Simulation summary

crystal	space group	functional	density of states at the Fermi level [per eV per atom]
monoclinic CaMgAg	C2/m	r2SCAN meta-GGA	0.52